DFT results

monoclinic Sb3AsTe6 (space group #11)
functional: r2SCAN+D4
density: 5.90 g/cm³
energy above competing phases: 43 meV/atom

T2-MgAl2C2 (space group P-3m1)
functional: DFT-r2SCAN
density: 2.98 g/cm³
energy above competing phases: -35 meV/atom
cohesive energy: 5.01 eV/atom

monoclinic CuVO3 (space group #15)
functional: r2SCAN+U
density: 4.44 g/cm³
energy above competing phases: 38 meV/atom

Ba4Au7ScF32 (space group P1)
functional: DFT-r2SCAN
density: 5.81 g/cm³
energy above competing phases: 23 meV/atom
cohesive energy: 3.81 eV/atom

CuNi7Ta16O48 (space group P-1)
functional: r2SCAN+U
density: 8.42 g/cm³
energy above competing phases: 4 meV/atom

hexagonal Zr7Pd3 (space group #186)
functional: DFT-r2SCAN
density: 7.46 g/cm³
energy above competing phases: 55 meV/atom
cohesive energy: 5.60 eV/atom
states at Fermi level: 0.97 per eV per atom
experiment: Zr0.7Pd0.3 (alloy, amorphous): density 7.86 g/cm³

trigonal Y8Sc18GaN27 (space group #156)
functional: DFT-HSE06
density: 4.95 g/cm³
energy above competing phases: 81 meV/atom

monoclinic Li2SnS3 (space group #15)
functional: r2SCAN+rVV10
density: 3.53 g/cm³
energy above competing phases: -23 meV/atom
cohesive energy: 3.72 eV/atom
experiment: density 3.507 g/cm³ (monoclinic, X-ray density)

tetragonal Ga4GeSb2Se (space group #82)
functional: DFT-r2SCAN
density: 5.33 g/cm³
energy above competing phases: 18 meV/atom
cohesive energy: 3.13 eV/atom

TlCa2Cl5 (space group Cmcm)
functional: r2SCAN+rVV10
density: 3.36 g/cm³
energy above competing phases: 34 meV/atom
cohesive energy: 4.06 eV/atom

triclinic Gd12Al20O47S (space group #1)
functional: DFT-r2SCAN
density: 5.91 g/cm³
energy above competing phases: 35 meV/atom
cohesive energy: 6.66 eV/atom

tetragonal Hg3ZnSe4 (space group #121)
functional: r2SCAN+rVV10
density: 7.50 g/cm³
energy above competing phases: 24 meV/atom
cohesive energy: 2.20 eV/atom

monoclinic Mn9Co4Ga11 (space group #12)
functional: DFT-r2SCAN
density: 7.50 g/cm³
energy above competing phases: 98 meV/atom
cohesive energy: 3.44 eV/atom
states at Fermi level: 0.49 per eV per atom

SrCaCo(PO4)2 (space group P-1)
functional: r2SCAN+U
density: 3.81 g/cm³
energy above competing phases: 18 meV/atom

Ni2In-type MnNiGa
functional: DFT-r2SCAN
density: 7.83 g/cm³
energy above competing phases: -29 meV/atom
cohesive energy: 3.94 eV/atom
states at Fermi level: 0.39 per eV per atom

orthorhombic NaV2O4 (space group #59)
functional: r2SCAN+U
density: 3.76 g/cm³
energy above competing phases: 35 meV/atom